{"compound": "Ru7Rh", "space_group": "P-6m2", "method": "DFT-PBEsol", "theoretical band gap [eV]": 0.00}